Simulation summary

MACE-MPA-0 (machine-learned potential) run on CuAl3 (P4/mmm) finished: formation energy = -0.09 eV atom⁻¹
r2SCAN meta-GGA run on Ga₄PAs₂Sb (Pm) finished: average volume per atom = 23.6 Å^3/atom
r2SCAN meta-GGA run on wurtzite InP (P6₃mc), under uniaxial strain of +2% in the [0001] direction finished: strain averaged over the two transverse directions = -0.414 %
DFT (PBEsol) run on GaInSb2 (F-43m) finished: formation energy = -0.07 eV atom⁻¹